Computed values

vacuum-separated HfO2 (-111) slab containing 6 cation layers and constructed from the monoclinic structure (space group P21/c), bare, doped with 1 Ce for Hf per 44 Å² cell, dopants in the outermost cation layer / one-shot HSE06 on r2SCAN+rVV10 orbitals and geometries (remark: not checked against measurements) / solution energy (taking up fluorite CeO2 and giving off monoclinic HfO2) -0.282 eV per Ce